Within r²SCAN+rVV10, Cs3KAu2Bi2 (space group Pm) is found to have an EFG Vzz (Au) of -46.1 ×10²¹ V/m² and an asymmetry parameter of the electric field gradient at Au of 0.16.
Within r2SCAN, GaOsO4 (space group I41md) is found to have an EFG Vzz (Os) of -9.96 ×10²¹ V/m² and an asymmetry parameter of the electric field gradient at Os of 0.80.
RbIrF5 (space group C2/c) was studied in r2SCAN, where its EFG Vzz (Ir) equals -11.5 ×10²¹ V/m² and its asymmetry parameter of the electric field gradient at Ir equals 0.30.
MgTaPt6 (space group P4/mmm) was studied in r2SCAN, where its EFG Vzz (Ta) equals -2.25 ×10²¹ V/m².
Sc2PtAl8 (space group P4/mmm) was studied in r2SCAN, where its EFG Vzz (Pt) equals 10.7 ×10²¹ V/m² and its asymmetry parameter of the electric field gradient at Pt equals 0.00.
Within r2SCAN, VPt2Au (space group P4/mmm) is found to have an EFG Vzz (Au) of 7.29 ×10²¹ V/m², an asymmetry parameter of the electric field gradient at Au of 0.03, a magnitude of e²qQ/h at the Au site of 96.5 MHz and a maximum gold nuclear quadrupole resonance (NQR) frequency of 48.2 MHz.
Ga2BiAs (space group I-42d) was studied in r²SCAN+rVV10, where its EFG Vzz (Bi) equals -1.72 ×10²¹ V/m².
Within r2SCAN, IrInGe (space group P4/nmm) is found to have an EFG Vzz (Ir) of 1.60 ×10²¹ V/m², an asymmetry parameter of the electric field gradient at Ir of 0.00, a magnitude of e²qQ/h at the Ir site of 31.6 MHz and a maximum iridium nuclear quadrupole resonance (NQR) frequency of 15.8 MHz.
Within r2SCAN, BaPdPtIn5 (space group Imm2) is found to have an EFG Vzz (Pt) of 2.84 ×10²¹ V/m² and an asymmetry parameter of the electric field gradient at Pt of 0.17.
Within r2SCAN, Mg2Hg (space group Pnma) is found to have an EFG Vzz (Hg) of 18.2 ×10²¹ V/m², an asymmetry parameter of the electric field gradient at Hg of 0.46, a magnitude of e²qQ/h at the Hg site of 170 MHz and a maximum mercury nuclear quadrupole resonance (NQR) frequency of 88.2 MHz.
HgMn4PaS8 (space group R3m) was studied in r2SCAN, where its EFG Vzz (Hg) equals -20.8 ×10²¹ V/m², its asymmetry parameter of the electric field gradient at Hg equals 0.00, its magnitude of e²qQ/h at the Hg site equals 194 MHz and its maximum mercury nuclear quadrupole resonance (NQR) frequency equals 97.1 MHz.
Mg4PtCu2 (space group R-3m) was studied in r2SCAN, where its EFG Vzz (Pt) equals -2.37 ×10²¹ V/m² and its asymmetry parameter of the electric field gradient at Pt equals 0.00.
Ca2Rh4PtSb3 (space group P-4m2) was studied in r2SCAN, where its EFG Vzz (Pt) equals -2.24 ×10²¹ V/m² and its asymmetry parameter of the electric field gradient at Pt equals 0.00.
Within r²SCAN+rVV10, Rb2OsCl5F (space group I4mm) is found to have an EFG Vzz (Os) of 27.8 ×10²¹ V/m² and an asymmetry parameter of the electric field gradient at Os of 0.00.
Within r2SCAN, YZrP (space group I4/mmm) is found to have an EFG Vzz (Y) of -3.75 ×10²¹ V/m², an asymmetry parameter of the electric field gradient at Y of 0.00, an EFG Vzz (Zr) of -3.88 ×10²¹ V/m², an asymmetry parameter of the electric field gradient at Zr of 0.81, a magnitude of e²qQ/h at the Zr site of 16.5 MHz and a maximum zirconium nuclear quadrupole resonance (NQR) frequency of 4.51 MHz.
Within r2SCAN, La2Rh3IrGe4 (space group P-4m2) is found to have an EFG Vzz (Ir) of 5.37 ×10²¹ V/m² and an asymmetry parameter of the electric field gradient at Ir of 0.00.
Gd2AuGe (space group Amm2) was studied in r2SCAN, where its EFG Vzz (Au) equals 20.4 ×10²¹ V/m², its asymmetry parameter of the electric field gradient at Au equals 0.66, its magnitude of e²qQ/h at the Au site equals 270 MHz and its maximum gold nuclear quadrupole resonance (NQR) frequency equals 144 MHz.
Ni5PtZn2 (space group Cmmm) was studied in r2SCAN, where its EFG Vzz (Pt) equals -13.3 ×10²¹ V/m² and its asymmetry parameter of the electric field gradient at Pt equals 0.55.
Pd3Pt2Zn (space group Cmmm) was studied in r2SCAN, where its EFG Vzz (Pt) equals 1.13 ×10²¹ V/m² and its asymmetry parameter of the electric field gradient at Pt equals 0.88.
Ba4AgAuI2 (space group P2/m) was studied in r²SCAN+rVV10, where its EFG Vzz (Au) equals -4.79 ×10²¹ V/m², its asymmetry parameter of the electric field gradient at Au equals 0.25, its magnitude of e²qQ/h at the Au site equals 63.3 MHz and its maximum gold nuclear quadrupole resonance (NQR) frequency equals 32.0 MHz.
Within r²SCAN+rVV10, HgIn2TeS3 (space group P1) is found to have an EFG Vzz (Hg) of -9.44 ×10²¹ V/m², an asymmetry parameter of the electric field gradient at Hg of 0.22, a magnitude of e²qQ/h at the Hg site of 88.3 MHz and a maximum mercury nuclear quadrupole resonance (NQR) frequency of 44.5 MHz.
DyPtSi (space group Pnma) was studied in r2SCAN, where its EFG Vzz (Pt) equals 15.9 ×10²¹ V/m² and its asymmetry parameter of the electric field gradient at Pt equals 0.30.
Within r2SCAN, La3Ir2Pt2Ge4 (space group Immm) is found to have an EFG Vzz (Ir) of -2.69 ×10²¹ V/m², an asymmetry parameter of the electric field gradient at Ir of 0.97, a magnitude of e²qQ/h at the Ir site of 53.1 MHz, a maximum iridium nuclear quadrupole resonance (NQR) frequency of 30.4 MHz, an EFG Vzz (Pt) of 44.0 ×10²¹ V/m² and an asymmetry parameter of the electric field gradient at Pt of 0.28.
Within r2SCAN, PdPtB (space group Pmn21) is found to have an EFG Vzz (Pt) of -15.7 ×10²¹ V/m² and an asymmetry parameter of the electric field gradient at Pt of 0.68.